Simulation summary

- CoCu2 (space group No. 164): HISS DOS near EF (about ±0.4 eV) 0.226 states/eV per atom, degree of spin polarisation around EF -6.99 %, largest on-site spin moment 1.914 μ_B
- Bi4Se3 (space group No. 166), keeping the Sb4Se3 lattice: r²SCAN+D3(BJ) DOS near EF (about ±0.4 eV) 0.148 states/eV per atom
- B7N6P (space group No. 160): rSCAN DOS near EF (about ±0.4 eV) 0.055 states/eV per atom
- HfPt6Si4 (space group No. 187): DFT (PBEsol) DOS near EF (about ±0.4 eV) 0.319 states/eV per atom, modulus of rigidity (Hill average) 49.27 GPa, isotropic Young's modulus in the Voigt–Reuss–Hill (VRH) scheme 137.4 GPa, single-crystal elastic constant C11 275.2 GPa, single-crystal elastic constant C12 184.5 GPa, single-crystal elastic constant C13 184.8 GPa